Compound & Symmetry & System & Functional & Phonon-limited resistivity at 77 K from the Ziman formula (r2SCAN, including any spin-orbit correction) [uOhm cm] \\
\hline
Pt$_{4}$TeSe$_{3}$ & R3m & spin-orbit: if heavy & the Boltzmann equation for a metal (r2SCAN, scaled by Ziman's formula, with PBEsol's spin-orbit correction) & 4.23 \\
HfSc$_{2}$N$_{3}$ & P$\bar{3}$m1 & - & the Boltzmann equation for a metal (r2SCAN, scaled by Ziman's formula, with PBEsol's spin-orbit correction) & 0.77 \\